Calculated properties

Within HSE06 ΔSCF on r2SCAN geometries, a-InGaZnO4 obtained at a quenching rate of 3 K ps⁻¹ (defect-free, melt-quenched sample 2) (remark: such values missed their lab check; a learned potential made the glass) is found to have a change in the mean binding-energy difference O 1s less In 3d (relative to crystalline In2O3) of 0.14 eV, a change in the mean binding-energy difference O 1s less Ga 2p (relative to crystalline β-Ga2O3) of -0.28 eV and a change in the mean binding-energy difference O 1s less Zn 2p (relative to crystalline ZnO) of -0.39 eV.